We ran HSE06 on Hf2V3Pt (R-3m, No. 166) and found that its E_f is -0.49 eV per atom. We ran HSE06 on Hf2N2O (C2/m) (remark: without LO-TO splitting) and found that its highest phonon wavenumber at q = 0 (without LO–TO splitting) is 696 cm⁻¹. We ran HSE06 on stannite Ag2ZnSiSe4 and found that its theoretical smallest valence-to-conduction band gap at the same k-point is 1.494 eV. We ran MACE-MPA-0 (machine-learned potential) on TiMnRhSn (F-43m, No. 216) (remark: without LO-TO splitting) and found that its highest phonon wavenumber at q = 0 (without LO–TO splitting) is 214 cm⁻¹. When D022 NbAl3 ((110)-plane biaxial strain: -0.8%) is calculated with r2SCAN, the mean atomic volume is 15.5 Å3/atom. When 2H-GaAs ((11-20)-plane biaxial strain: -1.5%) is calculated with HSE06, the theoretical band gap is 1.33 eV. In the lab, unstrained GaAs (F-43m) shows a band gap of 1.43 eV (bulk). When TiNiCo5 (P4/mmm, No. 123) (in the TiNiPt5 lattice) is calculated with PBEsol (remark: doubtful), the average DOS within approximately ±0.2 eV of the Fermi level is 1.621 states/eV per atom, the spin polarisation near the Fermi level is -82.81 % and the highest spin moment of any atom is 1.692 μ_B. When BeCd4S5 (I-4m2, No. 119) is calculated with r2SCAN, the static dielectric constant is 9.6. We ran HSE06 on Al (P6/mmm, No. 191) and found that its average DOS within approximately ±0.2 eV of the Fermi level is 0.429 states/eV per atom and its Fermi-surface average of v_F is 13.76 10⁵ m/s. We ran PBEsol on Hg4SSe2Te (R3m, No. 160) and found that its mean atomic volume is 29.3 Å3/atom. We ran r2SCAN on Hf3GeO8 (I-42m) and found that its orientationally averaged electronic relative permittivity ε_r,∞ is 4.521, its mean long-wavelength refractive index is 2.126 and its birefringence (n_e − n_o) is -0.078. We ran WC on SrCa2Au3 (P4/mmm, No. 123) and found that its E_f is -0.76 eV per atom. When Y4GaN5 (Immm, No. 71) (in the Sc4GaN5 lattice) is calculated with SevenNet-0 (machine-learned potential) (remark: without LO-TO splitting), the highest phonon wavenumber at q = 0 (without LO–TO splitting) is 724 cm⁻¹. We ran SevenNet-l3i5 (machine-learned potential) on AlW2C2 (Immm) (remark: doubtful: it relaxed to a cell whose proportions differ from the given one's by over 8%) and found that its lowest optical-branch frequency at the BZ center (negative for an imaginary mode) is 114.2 cm⁻¹. When MgHgO2 (R-3m, No. 166) is calculated with r2SCAN, the conduction-band effective mass is 0.45 m_0. When PbB2SnO6 (R-3, No. 148) (under uniaxial strain of +1% in the [0001] direction) is calculated with HSE06, the theoretical smallest valence-to-conduction band gap at the same k-point is 5.564 eV.